Calculated properties

formula, space group, case, functional, remark, incompressibility [GPa], lab value
PdMn2Zr3, P4/mmm, -, DFT (PBEsol), -, 163, -
Be2Zn2S3Se, Pm, -, DFT (PBEsol), -, 82, -
Sn2GeSi, I2_12_12_1, -, PET-OMAD-S (machine-learned potential), -, 54, -
V3CN2, Amm2, -, DFT (PBEsol), -, 297, -
GaAl2BAs4, Pmm2, -, GFN1-xTB (tight binding), -, 77, -
NbAu3SeTe3, R3m, -, PET-OMAD-S (machine-learned potential), -, 30, -
P2Se3, P-3m1, -, DFT-LDA, -, 48, -
Al3IrMg2, R-3m, -, SevenNet-l3i5 (machine-learned potential), -, 101, -
AuY4La, P4/mmm, -, DFT (PBEsol), -, 47, -
RuIrW2, P4/mmm, -, r2SCAN meta-GGA, -, 343, -
GaAuTi4C2, P-6m2, -, SevenNet-0 (machine-learned potential), -, 127, -
Zr2Zn3Ge, Pmm2, -, SevenNet-0 (machine-learned potential), -, 108, -
Al9Co2Sr, P6/mmm, -, DFT (PBEsol), -, 89, -
cotunnite (PbCl2), -, at p = 8 GPa, DFT (PBEsol), -, 75, PbCl2 (Pnma) at ambient pressure: bulk modulus 34 GPa
Cu5IrTi2, C222, -, DFT (PBEsol), -, 183, -
Cr8NiPd, Cmmm, -, MACE-MPA-0 (machine-learned potential), doubtful: the cell is unstable against strain in DFT, 184, -